Computed values

Q: What does PBEsol+DMFT give for the (001) surface of Pd2Ni2Zn3 (R-3m) (12.0 Å film)?
A: The calculated electronic band gap is 0.00 eV.

Q: What does DFT-r2SCAN give for the (100) surface of Hg2Zn3Te5 (I-4m2) (8.8 Å film)?
A: The calculated lowest direct bandgap is 1.255 eV.

Q: What does HSE12 give for the In$_2$SrI$_4$(100) surface (C2/m) (film 6.1 angstroms in thickness) (remark: doubtful: it includes the strain energy of another functional's geometry)?
A: The specific surface energy is 0.03 J/m2.

Task: estimate the DFT-PBEsol result for a neutral vacancy on the Mg sublattice (VMg) in InPdTiMg (P4mm) (cell size N$_{atoms}$ = 32).
Answer: DOS within ~0.4 eV of E$_F$ 0.809 states/eV per atom

Q: What does DFT-r2SCAN give for URuSi (Pnma) (remark: doubtful: the cells may be in different spin or electronic states, so their differences needn't come from the stated change)?
A: The DOS within ~0.4 eV of E$_F$ is 1.400 states/eV per atom.

Q: What does DFT-PBEsol give for a slab model of the (100) surface of In$_4$RbI$_5$ (~11 Å thick ({310} of the parent cubic lattice), outermost In replaced by Au)?
A: The ionization potential (IP) is 4.88 eV.

Task: estimate the DFT-r2SCAN result for an Ag dopant on a Pt site (AgPt) in Ga$_2$ZnPt$_2$ (P$\bar{3}$m1) (16.7% Ag doping).
Answer: DOS within ~0.4 eV of E$_F$ 0.241 states/eV per atom

Q: What does DFT-HSE06 give for a Te dopant on a S site (TeS) (site 2 of 3) in a sheet of Pt$_2$HfS$_3$Se$_3$ (sublattice concentration 1/9)?
A: The calculated largest energy gap near the Fermi level is 1.609 eV and the calculated energy gap between occupied and unoccupied states is 1.609 eV.

Task: estimate the DFT-PBEsol result for a Hg dopant on an In site (HgIn) (site 1 of 4) in Al$_2$GaIn$_4$N$_7$ (Cm) (sublattice concentration 1/8) (remark: doubtful).
Answer: net spin magnetic moment per cell 0.278 Bohr magnetons and highest spin moment of any atom 0.069 Bohr magnetons

Task: estimate the DFT-HSE06 result for the Ga$_2$Cu$_4$Au$_5$(001) surface (C2/m) (film 9.6 angstroms in thickness).
Answer: calculated electronic band gap 0.00 eV

Q: What does MS0 give for the Al$_4$CuNi(10$\bar{1}$0) surface (P$\bar{3}$m1) (film 9.8 angstroms in thickness)?
A: The calculated electronic band gap is 0.00 eV.

Task: estimate the DFT-HSE06 result for the AgW$_7$(100) surface (Cmmm) (film 7.9 angstroms in thickness).
Answer: calculated electronic band gap 0.00 eV

Q: What does DFT-PBEsol give for a Si dopant on an As site (SiAs) (site 4 of 4) in ordered In$_{0.875}$Ga$_{0.125}$As (P2) (sublattice concentration 1/16)?
A: The length of lattice vector a is 8.529 angstrom, the b lattice parameter is 6.027 angstrom, the cell length c is 9.567 angstrom, the mean dopant-site bond length (CN = 4) is 2.532 angstrom and the ΔV$_{atom}$/V$_{atom}$ is -0.320 %.

Task: estimate the DFT-r2SCAN result for the L12 Pt$_3$Mn(311) surface (Pm$\bar{3}$m) (film 3.5 angstroms in thickness).
Answer: net spin moment 1.26 μB per atom

Task: estimate the GAM result for a Sr dopant on a Ba site (SrBa) in MnBa$_3$N$_3$ (P6$_3$/m) (sublattice concentration 1/12).
Answer: DOS within ~0.4 eV of E$_F$ 0.439 states/eV per atom, DOS spin polarization near E$_F$ 59.61 % and highest spin moment of any atom 1.280 Bohr magnetons

Task: estimate the DFT-r2SCAN result for SnAgCl$_3$ (R$\bar{3}$).
Answer: enthalpy of formation -0.90 eV/atom

Q: What does DFT-PBEsol give for an As dopant on a Zn site (AsZn) in zinc aluminate spinel (sublattice concentration 1/4)?
A: The energy of substitution is 4.69 eV.

Q: What does DFT-HSE06 give for GaAl6As7 (R3)?
A: The length of lattice vector a is 10.63 angstrom and the cell length c is 9.843 angstrom.

Task: estimate the HSEsol result for a neutral vacancy on the Se sublattice ($\mathrm{v_{Se}}$) (next to 1 V and 2 W) in a sheet of VMoWSe$_6$ (cell size N$_{atoms}$ = 27) (remark: doubtful: the step to a band edge, which was taken from another method's bands, may not hold here).
Answer: electron affinity 4.85 eV

Task: estimate the optPBE-vdW result for N substituting for C in Mo2C (Pbcn) (1 in 8).
Answer: DOS within ~0.4 eV of E$_F$ 0.627 states/eV per atom

Task: estimate the DFT-PBEsol result for a neutral vacancy on the Ni sublattice (VNi) in AlCuNiNb (F$\bar{4}$3m) (cell size N$_{atoms}$ = 32).
Answer: DOS within ~0.4 eV of E$_F$ 0.576 states/eV per atom

Q: What does SevenNet-l3i5 (machine-learned potential) give for Mo$_4$ZrHf$_3$Si$_4$ (Pm)?
A: The cell volume per atom is 16.8 Å³ per atom.

Q: What does DFT-HSE06 give for the Ga$_3$NbTi$_4$(100) surface (I4/mmm) (film 8.7 angstroms in thickness) (remark: doubtful: it includes the strain energy of another functional's geometry)?
A: The specific surface energy is 2.00 J/m2.

Task: estimate the vdW-DF2 result for a neutral vacancy on the Sb sublattice (VSb) (7-fold site) in ZrLa$_3$Sb$_5$ (P6$_3$/mcm) (cell size N$_{atoms}$ = 36).
Answer: DOS within ~0.4 eV of E$_F$ 0.337 states/eV per atom